compound; symmetry; system; theory; E_vac − EF [eV]
(011) Sc₂ZrN₃ surface; Immm; outermost layer half a plane of Zr, subsurface N; DFT (r2SCAN); 2.8